Formula; Space group; Method; Result
rhombohedral TlMg6AlSn8(BO3)16; R-3; r2SCAN; volume 9.9 A^3/atom
monoclinic ZnNb5S12; P2/c; r2SCAN+rVV10; "crystal density 4.23 g/cm3; decomposition energy (negative if stable) 132 meV/atom; cohesive energy of the solid 5.04 eV per atom"